DFT results

LAK with a full core hole on r²SCAN geometries gives an O atom (neighbours Zn at 1.82 Å (which has 3 O), Zn at 1.90 Å (4 O), In at 2.14 Å (5 O)) in amorphous InGaZnO4 of low density (5.53 g/cm³) (defect-free, quenched sample 2, 1 eV broadening, energy scale calibrated to ZnO's measured peak) (remark: such values missed their lab check; a learned potential made the glass) a photon energy at which the O K-edge absorption cross section first reaches 0.25 Mb of 531.41 eV, an O K-edge XAS centroid (528–548 eV) of 538.56 eV, an O K-edge NEXAFS peak position (1st of 3) of 532.9 eV, an O K-edge absorption peak energy (2nd of 3 peaks) of 536.6 eV and an O K-edge absorption peak energy (3rd of 3 peaks) of 543.4 eV.